Calculated properties

thallium(I) iodate [R3m, no. 160]; HSE06 (remark: without LO-TO splitting); ω_max(Γ) 790 cm^-1
ZrTiZn2Cu2In2 [P-4m2, no. 115]; PBEsol (remark: without LO-TO splitting); ω_max(Γ) 238 cm^-1
ordered ScAl0.5Ga0.5 [P4/mmm, no. 123]; PET-OMAD-S (machine-learned potential) (remark: without LO-TO splitting); ω_max(Γ) 337 cm^-1
Pb2Mg2S3Se [R-3m], on the lattice of Pb2Cd2S3Se; r2SCAN (remark: without LO-TO splitting); ω_max(Γ) 308 cm^-1
InGa3NAs3 [Pm, no. 6]; MACE-MPA-0 (machine-learned potential) (remark: without LO-TO splitting); ω_max(Γ) 451 cm^-1
RbY2InS4 [P-6m2, no. 187], (11-20)-plane biaxial strain: +2%; PBEsol (remark: without LO-TO splitting); ω_max(Γ) 302 cm^-1
ScLaSi2 [Amm2]; PBEsol (remark: without LO-TO splitting); ω_max(Γ) 367 cm^-1
cobalt phosphosulfide [Pmn21, no. 31], uniaxial strain ε = -1% along [100]; r2SCAN (remark: without LO-TO splitting); ω_max(Γ) 471 cm^-1
Cs5F4I [C2/m]; PET-MAD-S 1.6 (machine-learned potential) (remark: without LO-TO splitting); ω_max(Γ) 203 cm^-1
GaGeP [P3m1, no. 156], +3% shear, axes [0001] and [11-20]; Hartree-Fock+SOC (remark: without LO-TO splitting); ω_max(Γ) 415 cm^-1
Ba2AuAs [Fm-3m]; HISS+SOC (remark: without LO-TO splitting); ω_max(Γ) 101 cm^-1
W4CuAl5 [P4/mmm, no. 123]; PET-OMat-S (machine-learned potential) (remark: without LO-TO splitting); ω_max(Γ) 346 cm^-1